Calculated properties

PET-MAD-S 1.6 (machine-learned potential) gives triclinic LiAgIn4Se6I2 in P1, No. 1 a transverse speed of sound in a polycrystal of 1.520 km/s and an elastic Debye temperature of 161.0 K.
HSE03+SOC gives the (11-20) surface of GaAl3PSb3 in R3m (6.4 Å film) a computed smallest direct gap of 0.573 eV.
SCAN+rVV10 predicts that the (110) surface of ScTi2Sb in Cmcm (7.8 Å film) has a density of states within about 0.2 eV of the Fermi level of 1.142 states/eV per atom.
DFT-PBEsol predicts that tetragonal TaZn8 in I4/mmm, No. 139 has a bulk modulus of 115 GPa.
DFT-HSE06 predicts that a neutral Y-on-Sc antisite (site 2 of 2) in Y3Sc2In2N7 in R3m (42-atom cell) has a computed widest gap near the Fermi level of 1.900 eV and a computed gap between filled and empty levels of 1.900 eV.
HISS gives the (001) orthorhombic CsBeF3 surface in P212121, No. 19 (12.9 Å thick film) an electron affinity of 0.4 eV.
DFT-r2SCAN predicts that Mo_Sn in tetragonal Cu2HgSnTe4 in I-42m, No. 121 (1 out of 4) (remark: doubtful: the k-mesh, or the interpolation on it, may be too coarse) has a change in volume per atom of -1.673 %.
r2SCAN+SOC predicts that Ta_Ti in orthorhombic TiNb6Ga in Amm2, No. 38 (1 out of 4) (remark: doubtful: it includes the strain energy of another functional's geometry) has a substitution energy of 0.2 eV.